First-principles data

- AlN (space group P6$_3$mc), Be replacing Al at an edge-type threading dislocation with an a-type Burgers vector, Burgers vector 1/3⟨11-20⟩, line along [0001], glide plane (1-100), core structure: 4 ring, one defect per 10.0 Å of line: dielectric-dependent r2SCAN hybrid on r2SCAN geometries (remark: the same calculation in r2SCAN missed its lab check in Si; the clean core has a lower form, which was corrected for) binding energy to the dislocation in charge state -1 (positive = attractive) 1.89 eV
- BaTiO$_3$ in the perovskite structure with 2 Nd and 2 Al substituting for Ba and Ti, respectively, per 8 f.u., one SQS supercell relaxed to zero stress, Cm symmetry: DD-PBE0 on r2SCAN+rVV10 geometries (remark: not checked against measurements; 4f levels left out) calculated bandgap energy 3.44 eV
- hydroxylated (101) face of α-cristobalite (SiO$_2$) bearing 4.9 Q³ silanols per nm², etch step (*O)ZrF3 + HF(g) → *OH + ZrF4(g) (HF breaking the last Zr-O back bond; once the site has reacted with 2 HF; Zr in place of the reacting Si atom; the site also has a dative bond to *OH), lateral cell size: 1.63 nm²: r2SCAN+rVV10 (remark: the saddle may be that of another motion) ZPE correction to the activation energy from the adsorbed state 0.01 eV, zero-point correction to the barrier measured from the separated reactants 0.09 eV
- SiO$_2$ on strained Si$_{0.75}$Ge$_{0.25}$(110), lattice-matched in-plane to Si, Si dangling bond (backed by three Si, a centre of the Pb family) with added SH near the interface, distance from interface 2 into the Si$_{0.75}$Ge$_{0.25}$: 0.8 Å: HSE06 (remark: one site in one model) total spin magnetic moment (q = 0) 0.00 μ_B
- Ti-doped tetragonal ZrO$_2$ (P42/nmc) with 12.5% of the cation sites substituted, lattice-matched to the polar phase's (001) plane under 0% biaxial strain, own minimum-energy orientation, cation disorder from a single Zr$_{28}$Ti$_4$O$_{64}$ SQS: PBEsol (remark: the same calculation in r2SCAN+rVV10 missed its lab check; the tetragonal cell has distorted in this method) total energy relative to the ferroelectric orthorhombic (Pca2_1) film 10.1 meV per formula unit
- interstitial F at the Al-terminated θ-CuAl$_2$(001)/N-terminated WC-type TaN(0001) coincidence interface, one impurity atom per 1.08 nm², near-coincidence match of 3:15 surface cells, in-plane rotation 15°, misfit accommodated by straining TaN 0.1% and -3.7%: r2SCAN (remark: this method missed its lab check; an idealized interface, with no sites tried inside the TaN; it's nearly two separate defects in one place; the fracture surfaces are metastable; the host has moments that may be an artifact; the conductor would break within itself first) Rice-Wang strengthening energy per solute atom (positive = strengthening, negative = embrittling), solute remaining on the CuAl$_2$ surface -0.71 eV, change in interfacial work of separation ΔW$_{sep}$ per area, solute on the CuAl$_2$ side after fracture -0.11 J/m2
- Si (space group Fd-3m), Mn dopant on the Si lattice site at the Shockley partial with 30° between its line and Burgers vector, Burgers vector 1/6⟨112⟩, line along ⟨110⟩, glide plane (111), core structure: glide set, with its core atoms paired along the line, one defect per 15.4 Å of line: r2SCAN shortest bond length of Mn at the dislocation core in the -1 charge state 2.42 Å, q_Löwdin(Mn) at the dislocation core, defect charge q = -1 0.92 e, Hirshfeld-projected atomic moment of manganese at the dislocation core for defect charge -1 3.79 μ_B, distance from the dislocation core center to the most stable site, q = -1 2.0 Å, ΔV/V (Voronoi) of its most favorable site in the clean core (q = -1) 8.2 %
- wurtzite ZnO (space group P6$_3$mc), lithium–magnesium defect pair ($\mathrm{Li_{i}}$–$\mathrm{Mg_{Zn}}$), q = +1, point group Cs: HSE06 at r2SCAN's lattice mean Li–O distance (defect Li to 3 O neighbours) 1.911 Å, mean Mg–O distance (defect Mg to 4 O neighbours) 1.971 Å
- gaseous GaCp, name: (cyclopentadienyl)gallium: binary-encounter-Bethe (BEB) theory on G0W0 levels//ωB97X-D3(BJ) (remark: not checked against measurements) σ$_{ion}$ (total, electron impact, 70 eV) 15.5 Å², σ$_{ion}$ (total, electron impact, 100 eV) 15.0 Å², σ$_{ion}$ (total, electron impact, 200 eV) 11.9 Å², σ$_{ion}$ (total, electron impact, 500 eV) 7.14 Å², σ$_{ion}$ (total, electron impact, 1000 eV) 4.42 Å²
- 2H-MoS2 (P63/mmc) with F on 6.25% of the S sites (2.3×10²¹ cm⁻³), bulk layered crystal, periodic array of neutral dopants, at the undoped r2SCAN+rVV10 lattice, site symmetry m, no spin-orbit coupling: HSE06 on r2SCAN+rVV10 geometries (remark: not checked against measurements; another form is close in energy, and other methods may prefer it) shift ΔE of the lowest CBM-derived majority-spin level upon doping -0.219 eV, spectral weight of the lowest sublevel of the split conduction band edge (majority spin) 19 %, doping-induced conduction band edge shift ΔE$_c$ for the second split level from the bottom (majority spin) -0.053 eV, w$_2$ of the split conduction band minimum (majority spin) 19 %, shift on doping of the third-lowest level of the split conduction band edge (majority spin) 0.065 eV, majority-spin weight of the third-lowest level split from the CBM 20 %
- clean Ir(111), surface Ir atom (bonded to 9 Ir, and to Mo of the adsorbate; 0.2 Å above the adsorbate-free surface's top heavy atom; one of 2 alike) beside the adsorbed product of the step MoCl4* → MoCl3* + Cl* (earlier: MoCl5 dissociates at its bond to Cl), coverage 0.98 × 10¹⁴ cm⁻²: r2SCAN+rVV10 (remark: the product may have lower forms) lower end of the Ir–Ir bond-length range 2.63 Å, Ir-Ir bond length (max) 2.90 Å, length of the Ir-Mo bond to the adsorbed species 2.41 Å
- cubic Y$_2$O$_3$ (space group Ia-3), calcium–calcium defect pair ($\mathrm{Ca_{Y}}$–$\mathrm{Ca_{Y}}$), lowest-energy configuration for each charge state: DD-r2SCAN (remark: the pair may not be bound; not checked against measurements) trap level E$_t$ − E$_v$ (2-/0) 1.71 eV, shift per unit pressure of the (0/-2) defect level measured from the valence band edge, E$_T$ − E$_V$ -1 meV/GPa, d(E$_C$ − E$_T$)/dp, 0/-2 level 30 meV/GPa
- interstitial O$_2$ in amorphous In-Zn-O (In:Zn = 1:1), at a site beside a void where it rests at charge 0 as a triplet O2 molecule, with O bonded to In at 2.58 Å, and O bonded to Zn at 2.19 Å, Fermi level at the conduction band minimum, against O2 gas: HISS (remark: a learned potential made the glass; not checked against measurements, and a related check on crystals missed; without dispersion; one site in one model; includes a lasting rearrangement of the glass) E$_f$ (q = -1) 0.44 eV
- dissociation of adsorbed AlH(CH$_3$)$_2$I into adsorbed AlH(CH$_3$)I and CH$_3$ on the (101) surface of θ-CuAl$_2$, Al/Cu-terminated: optB88-vdW//rev-vdW-DF2 (remark: the same calculation in rev-vdW-DF2 missed its lab check; a bond is so stretched that an adsorbate may be little more than its pieces; the surface itself rearranges; the barrier may be far too high, as the path may not begin at the reactant's lowest pose) E$_a$ from the adsorbed reactant 0.88 eV
- amorphous Al2O3 between TaN(001) electrodes, Al atom (bonded to 6 O at 1.83 to 2.06 Å; 5.4 Å into the amorphous Al2O3 from the electrode's outer plane) in a stack: PBEsol ΔSCF on r2SCAN geometries (remark: atoms' shifts narrowly missed their lab check; one small model of the interface; the stack has a lower, rebuilt form; the oxide's binding energies are probably too high) Al 2p core-electron binding energy (CEBE) from the Fermi level, with one-line calibration to experiment 76.41 eV
- isolated Cl adatom on a 1T-ZrS$_2$ monolayer: transition-state theory on HSE06//r2SCAN+rVV10 (remark: the same calculation in r2SCAN+rVV10 missed its lab check on barriers; the prefactor is assumed, and may be tenfold off) hopping rate per path in the easiest direction at 25 °C 1.1e+09 s⁻¹, hopping rate per path in the easiest direction at 100 °C 7.8e+09 s⁻¹, hopping rate per path in the easiest direction at 250 °C 7.9e+10 s⁻¹, hopping rate per path in the easiest direction at 400 °C 3.1e+11 s⁻¹
- lone Sc atom on free-standing graphene with a N–O alternately co-doped double vacancy (4 rim atoms substituted), adsorbed state, 70-atom supercell of the sheet: r2SCAN+rVV10 work function of the atom-bearing side 3.67 eV
- cubic diamond (C), hydrogen–magnesium defect pair ($\mathrm{H_{i}}$–$\mathrm{Mg_{C}}$), N↑ − N↓ equivalent to 2 μB at q = +1 and 1 μB at q = 0: HISS (remark: this method missed its lab check) trap level E$_t$ − E$_v$ (0/+) 1.41 eV, trap depth E$_c$ − E$_t$ (0/+) 4.61 eV
- Aurivillius-phase Ta$_2$Bi$_2$SrO$_9$ (space group Cmc2$_1$), gallium-on-strontium substitution: DD-RSH-CAM (remark: this method missed its lab check) trap level E$_t$ − E$_v$ (-/+) 3.51 eV, trap depth E$_c$ − E$_t$ (-/+) 0.92 eV
- amorphous indium-gallium oxide (1:5 In:Ga), O atom (bonded to 1 In and 2 Ga; 2.82 Å from the defect) at interstitial H (charge +1; as a hydroxyl; nearest metals Ga at 2.4 Å, Ga at 2.5 Å, Ga at 2.9 Å, In at 3.0 Å and Ga at 3.1 Å): LAK on r2SCAN geometries (remark: such values missed their lab check; a learned potential made the glass; includes a lasting rearrangement of the glass) C_Q(¹⁷O) 3.87 MHz
- 4H-SiC, hydrogen–chlorine defect pair ($\mathrm{H_{i}}$–$\mathrm{Cl_{C}}$), C_k site, net magnetic moment 0 μB when the charge is +2 and 1 μB when it is +1: DD-r2SCAN (remark: such values missed their lab check) Franck–Condon relaxation energy in charge state +2 after a vertical transition from charge state +1 0.76 eV, electron–phonon coupling strength (Huang–Rhys factor) in charge state +2, from the geometry of charge state +1 15, effective phonon energy at charge +2, +2/+1 configuration coordinate 49 meV, Franck–Condon relaxation energy in charge state +1 after a vertical transition from charge state +2 0.48 eV, electron–phonon coupling strength (Huang–Rhys factor) in charge state +1, from the geometry of charge state +2 9.8, effective phonon energy at charge +1, +2/+1 configuration coordinate 44 meV
- B(CH$_3$)$_3$ + N$_2$H$_4$ → B(CH$_3$)$_2$(NHNH$_2$) + CH$_4$ (gas-phase protonolysis): transition-state theory with Eckart tunneling on PW6B95-D3(BJ)//ωB97X-D3(BJ) (remark: the same calculation in ωB97M-V missed its lab check on rates) decadic logarithm of the reaction rate constant in cm³ per molecule per second at 100 °C in the high-pressure limit -26.4, decadic logarithm of the reaction rate constant in cm³ per molecule per second at 200 °C in the high-pressure limit -24.0, decadic logarithm of the reaction rate constant in cm³ per molecule per second at 300 °C in the high-pressure limit -22.3, decadic logarithm of the reaction rate constant in cm³ per molecule per second at 400 °C in the high-pressure limit -21.0
- restructured form of amorphous HfO$_2$ with F, recoil ejection of O from the surface, T = 0 K, cell area A = 1.19 nm², E$_{recoil}$ = 13.32 eV, outward and ⊥ surface, O bound to 2 substrate Hf atoms, height −2.49 Å relative to the topmost atom, single trajectory: r2SCAN molecular dynamics (remark: a learned potential made the glass) outward z-displacement of O at time 45.45 fs 3.55 Å, outward z-displacement of O at time 56.44 fs 4.08 Å
- surface reaction Mo((CH$_3$)$_3$CN)2(N(CH$_3$)$_2$)2* -> Mo((CH$_3$)$_3$CN)2(CH$_3$NCH$_2$)(N(CH$_3$)$_2$)* + H* on CH$_3$/Mo(321) at 5.4 CH$_3$ per nm², periodic surface cell of 1.67 square nanometres: RPBE//rev-vdW-DF2 (remark: the layer rearranges into a higher form than its reference, and a lower one may exist; an adsorbed state may be short-lived; the barrier may be far too high, as the path may not begin at the reactant's lowest pose; the search may have missed a lower arrangement of the layer; the reactant is unbound in this method, so this means little) E$_a$ from the adsorbed reactant 1.67 eV
- O vacancy near the interface of amorphous Al$_2$O$_3$ on one-layer MoS$_2$, d = 3.8 Å from interface 2 into a-Al$_2$O$_3$, local coordination 3 × Al: r2SCAN+rVV10 (remark: one site in one model; a nearby site is lower; a lower state of another sort isn't counted; not converged with the cell's size; a lower structure may be missing; the same calculation in HSE06 missed its lab check) U_eff (q = +1) 0.54 eV
- monoclinic ZrO2 (space group P21/c), Pd on Zr's site, net spin 0 μB at charge 0 and 1 μB at charge -1: HISS (remark: the host also self-traps holes; such values missed their lab check) vertical emission energy for radiative hole capture at charge state -1 1.26 eV, vertical photoionization energy for hole emission from charge state 0 3.99 eV
- Ge (space group Fd-3m), ordered alloy with antimony at a site fraction x = 1/16 on the germanium sublattice, neutral Ge$_{15}$Sb supercell, space group R3m, uniaxial tension along [111], all other stress components relaxed: r2SCAN smallest germanium–germanium separation at maximum stress between atoms that were neighbours at zero strain 2.48 Å, max. Ge-Ge interatomic distance at max. stress (zero-strain neighbor list) 2.96 Å, min. Ge-Sb distance at max. stress (neighbors defined at zero strain) 2.67 Å, largest separation of initially neighbouring germanium and antimony atoms at the highest stress reached 3.06 Å
- a-Al$_2$O$_3$/a-InGa$_3$Zn$_2$O$_8$ stack, added N atom (bonded to 5 Al at 1.84 to 2.23 Å; 5.4 Å into the amorphous Al2O3 from the interface) at an O vacancy with added N (charge -1; 5.4 Å into the amorphous Al2O3 from the interface) in a stack: r2SCAN ΔSCF on HSE06 geometries (remark: atoms' shifts narrowly missed their lab check; one small model of the interface; includes a wider rearrangement of the stack) core-level N 1s binding energy (on a scale that puts the mean O 1s line of the amorphous Al2O3 at 531 eV, calibrated to one measured line of each element) 396.16 eV
- TiSi (space group Pnma), interstitial I, another low site, I takes a site of Si and pushes that atom out, I next to 7 Ti and 4 Si, host Si displaced off the lattice sites, 0.10 Å from the nearest ideal Si site: PBEsol on rescaled r2SCAN geometries (remark: not checked against measurements; the lowest interstitial has a host atom off its site, which may take a high barrier to reach; the small cell strains the interstitial, raising its energy) energy relative to the most stable r2SCAN site (I with 7 Ti and 4 Si neighbors, host Si displaced off the lattice sites) excluding zero-point energy 0.12 eV
- zinc-blende InP (space group F-43m), interstitial hafnium atom, lowest-energy structure on the migration pathway: PBEsol (remark: the same calculation in r2SCAN missed its lab check) charge-state +2 relaxation volume, Fermi level pinned to the valence band edge 28.3 Å^3, charge-state +2 relaxation volume, Fermi level pinned to the conduction band edge 54.0 Å^3
- W_Zn-H complex near the a-HfO$_2$/a-InGaZn$_4$O$_7$ interface, a-InGaZn$_4$O$_7$ side of interface 1, d = 2.7 Å: HSE06 (remark: one site in one model) total spin magnetic moment (q = +3) 0.00 μ_B
- corundum (Al$_2$O$_3$), yttrium–carbon defect pair ($\mathrm{Y_{Al}}$–$\mathrm{C_{O}}$), charge 0, spin 1, about C1 symmetry, nucleus: O with 4 Al at 1.85 to 1.97 Å, 2.65 Å from the atom with the most spin: HSE06 ¹⁷O Fermi contact term -15.4 MHz, ¹⁷O anisotropic HFCC A$_{aniso}$ (A∥ = A$_{iso}$ + 2A_aniso) -3.75 MHz, ¹⁷O quadrupole coupling constant 2.17 MHz, nuclear quadrupole coupling asymmetry η 0.44, local spin population from Voronoi analysis 0.047 electrons, PAW-sphere s spin population of the atom 0.004 electrons